Simulation summary

We ran PBEsol on Pd7SeTe8 (space group Cm, No. 8) (dopants far apart) (remark: doubtful: the cell, or its vacuum, may be too small for this result) and found that its interaction energy of the pair (negative for attraction) is 0.119 eV.
When FeRh4 (space group I4/mmm, No. 139) is calculated with PBEsol+DMFT, the calculated band gap is 0.00 eV.